When rhombohedral CuAl4 (0001) in R-3m (11.1 Å thick) is calculated with DFT-HSE06, the calculated band gap is 0.00 eV. When a neutral Nb vacancy (VNb) in tetragonal NbWGe2Si2 in P4mm (supercell size: 24 atoms) is calculated with DFT-r2SCAN, the density of electronic states g(E) within roughly 0.4 eV on either side of the Fermi level is 0.337 states/eV per atom. We ran PBEsol+SOC on trigonal WHfTiS6 in P312 and found that its net spin moment is 0.11 μB/atom. We ran DFT-HSE06 on a neutral Ge vacancy (VGe) (4-fold site) in tetragonal Ba2Pt4NiGe3 in P-4m2 (30-atom host supercell, chemical potentials taken from the elemental phases) (remark: doubtful: it includes the strain energy of another functional's geometry) and found that its formation energy is 1.43 eV. When γ′-Ni3Al in Pm-3m is calculated with DFT-PBEsol, the net spin moment is 0.17 μB/atom. Experiment gives it a saturation moment per atom of 0.0563 μB (magnetization measurement). When a sheet of Sb4STe5 is calculated with DFT-r2SCAN (remark: doubtful), the E_vac − E_VBM is 5.06 eV. When orthorhombic CaPdSn2 in Cmcm is calculated with DFT-r2SCAN, the mean atomic volume is 23.3 Å3/atom. We ran DFT-HSE06 on a neutral Al antisite on the As site (AlAs) in trigonal Ti6AlAs2 in P31m (supercell size: 27 atoms) and found that its density of electronic states g(E) within roughly 0.4 eV on either side of the Fermi level is 0.475 states/eV per atom. We ran DFT-r2SCAN on orthorhombic TiIn2 (100) in Cmmm (6.3 Å thick) and found that its density of electronic states g(E) within roughly 0.2 eV on either side of the Fermi level is 0.801 states/eV per atom. We ran PET-MAD-S 1.6 (machine-learned potential) on tetragonal CaZn3Al in I4mm and found that its mean atomic volume is 18.9 Å3/atom. When trigonal InGeO3 (10-10) in P-31m (4.6 Å thick) is calculated with DFT (LDA) (remark: doubtful: it includes the strain energy of another functional's geometry), the surface energy γ is 1.26 J/m2. When orthorhombic Ca2CdAs2 (110) in Cmc21 (12.4 Å thick) is calculated with DFT (LDA) (remark: doubtful: it includes the strain energy of another functional's geometry), the surface energy γ is 1.04 J/m2. When cubic MgLaRh4 in F-43m is calculated with DFT-r2SCAN, the unit-cell parameter a is 7.497 Å. When a neutral O interstitial in Sc6Sb5Se in C2/m (36-atom cell, from the pure elements) is calculated with MACE-MPA-0 (machine-learned potential), the formation energy is -2.63 eV. When α-cristobalite SiO2 (101) in P41212 (12.3 Å thick) is calculated with DFT-r2SCAN, the E_vac − E_VBM is 8.66 eV. Measurements on SiO2 (amorphous) find an ionisation energy of 9.4 eV. We ran PET-OMAD-S (machine-learned potential) on orthorhombic SiS2 (110) in Pna21 (13.9 Å thick) and found that its surface energy γ is 0.57 J/m2. We ran DFT-r2SCAN on tetragonal AuCuIn in I4mm and found that its density of electronic states g(E) within roughly 0.4 eV on either side of the Fermi level is 0.283 states/eV per atom. We ran TASK on rhombohedral VTe2H in R3m and found that its electron band mass is 0.67 m_e. We ran DFT-HSE06 on rhombohedral YAuO2 in R-3m and found that its calculated direct band gap is 3.617 eV and its harmonic average of the effective mass of holes over crystal directions is 0.562 m_e. We ran rMS-RPBEl on the (11-20) surface of YbCuSb in P63mc (8.9 Å film) (remark: 4f levels left out) and found that its E_vac − E_CBM is 3.06 eV. We ran r2SCAN+rVV10 on Ge substituting for Zn in wurtzite ZnSe in P63mc (1 in 18) and found that its calculated widest DOS gap near the Fermi level EF is 1.110 eV and its calculated highest occupied to lowest unoccupied eigenvalue gap is 1.110 eV. Experimentally, undoped ZnSe (wurtzite, P63mc) has a band gap of 2.8 eV (0 K, direct). We ran DFT-r2SCAN on orthorhombic SrInSn4 (010) in Immm (10.5 Å thick) (remark: doubtful) and found that its density of electronic states g(E) within roughly 0.2 eV on either side of the Fermi level is 0.407 states/eV per atom. When orthorhombic Mg2CdSe2Te in Cmc21 is calculated with HLE16 (remark: doubtful), the harmonic average of the effective mass of holes over crystal directions is 0.795 m_e. When a neutral Rb vacancy (VRb) (7-fold site) in glaserite-type Rb3LuP2O8 (supercell size: 42 atoms) is calculated with DFT-HSE06 (remark: doubtful: the run may have ended in a false, metastable or unconverged electronic or spin state), the calculated widest DOS gap near the Fermi level EF is 6.353 eV, the calculated highest occupied to lowest unoccupied eigenvalue gap is 0.000 eV and the maximum local spin moment is 0.088 Bohr magnetons.